Computed values

InTa2Se4 (Imm2) by r²SCAN+rVV10 -> net magnetic moment μ 0.00 Bohr magnetons per atom
Cd2SbTe (P-6m2) by r²SCAN+rVV10 -> modulus of rigidity (G) 13 GPa, Young's modulus 36 GPa
corundum-type Mg4Ta2O9 by G₀W₀@r²SCAN -> minimum vertical gap from one-shot GW before the excitonic correction 6.96 eV
SrTiN2 (P4/nmm) by a model fitted to full electron-phonon transport (PBEsol, on bands fitted to HSE06's, with spin-orbit coupling) -> optimal orientation-averaged p-type S²σ from a model fitted to full e-ph matrix elements 30 μW/(cm K²)
In2GeTe (I-42d) by r²SCAN+rVV10 -> lattice thermal conductivity κa at 300 K from r2SCAN BTE calculations 5.63 W/mK, component of the lattice thermal conductivity tensor along b at 300 K (DFT-r2SCAN, BTE) 5.63 W/mK, κL along c at 300 K (r2SCAN-BTE) 4.90 W/mK, mean free path above which phonons carry half of the heat at 300 K (Boltzmann transport, r²SCAN) 96.4 nm, isotopically pure average lattice thermal conductivity at 300 K (r2SCAN, BTE) 5.45 W/mK, four-phonon contribution to the total scattering rate of heat-carrying phonons at 300 K (BTE, r2SCAN) 22.6 %
Hg2Ge2AsP3 (C2) by r2SCAN (remark: without scattering by electrons) -> lattice thermal conductivity κa at 300 K from r2SCAN BTE calculations 1.97 W/mK, component of the lattice thermal conductivity tensor along b at 300 K (DFT-r2SCAN, BTE) 2.01 W/mK, κL along c at 300 K (r2SCAN-BTE) 2.08 W/mK, isotopically pure average lattice thermal conductivity at 300 K (r2SCAN, BTE) 2.01 W/mK, maximum directional lattice thermal conductivity at 300 K from the Boltzmann transport equation with r2SCAN 2.09 W/mK
Pt2Si3 (P63/mmc), (10-10) facet by r2SCAN -> workfunction 4.93 eV
KNbO(P2O7) (P21/c), (001) facet by r2SCAN -> ionization energy 7.43 eV
Sm2Bi2Ti3O12 (I4/mmm) by HSE06 (remark: 4f levels left out) -> calculated minimum direct energy gap 4.00 eV
Ca2IrO5 (Pnma) by r2SCAN -> site magnetic moment (max.) 1.02 Bohr magnetons, volume magnetization μ0M 0.00 T, E(lowest non-FM order) − E(FM) -68 meV per magnetic atom
NaLuO2 (R-3m) by r²SCANh, of the electrons alone, at long wavelengths -> optical birefringence 0.193, refr. index 1.814
ErMg5Rh6 (Cmmm) by r2SCAN -> density ρ 8.12 g/cm³, formation energy ΔEcp relative to the most competing phases -1 meV atom⁻¹, density of states at the Fermi level 0.43 per eV per atom
Cu3Se2S (Cmcm) by r2SCAN -> incompressibility 77 GPa
SrSbBr (P21/m) by r²SCAN+rVV10 -> incompressibility 39 GPa
Lu2(CN2)3 (R-3c) by HSE06 -> calculated energy band gap 5.43 eV
AcMg2Cu (Cmcm), (130) facet by r2SCAN -> surface energy γ 0.86 J/m2
NiAs-type NiTe (P63/mmc) by r²SCAN+rVV10, from the Fermi surface -> average unscreened plasma frequency 5.69 eV
SrLaMgTaO6 (P21) by HSE06 -> calculated minimum direct energy gap 5.98 eV, density ρ 6.91 g/cm³, formation energy ΔEcp relative to the most competing phases -12 meV atom⁻¹
SrMg2Au4 (I4/mmm), (111) facet by r2SCAN -> surface energy γ 0.86 J/m2
HfVO4 (C2/m) by Boltzmann equation in r²SCAN+U (remark: without scattering by spins) -> κ_lat anisotropy ratio (max/min) at 300 K from BTE calculations using r2SCAN with a Hubbard U correction 1.77, κ_lat along the lowest-conductivity axis (T = 300 K, BTE, r²SCAN+U) 5.55 W/mK, average κ_lat (r2SCAN+U, 300 K) 7.47 W/mK
Zr3AsTe3 (R3m) by r²SCAN+rVV10 -> density ρ 6.68 g/cm³, formation energy ΔEcp relative to the most competing phases 98 meV atom⁻¹, cohesive energy 5.13 eV/atom, density of states at the Fermi level 0.62 per eV per atom
ScV2O6 (Cm), temperature: 300 by Boltzmann equation in r²SCAN+U -> average frequency-normalised phonon broadening at 300 K from r2SCAN+U Boltzmann transport calculations 3.06 %
HoTaC2 (R-3m) by r²SCAN, from the optical spectrum -> ħω_p (Drude) 3.38 eV
Hf3Zr2Si4 (P21/c) by r²SCAN, quasi-harmonic to first order -> αV/3 at 300 K (r2SCAN) 7.3 ppm/K, r2SCAN average linear TEC in the range 300–1000 K 8.0 ppm/K, average Grüneisen parameter at 300 K (r2SCAN) 1.54, constant-volume thermal pressure coefficient at 300 K from the r2SCAN functional 3.22 MPa/K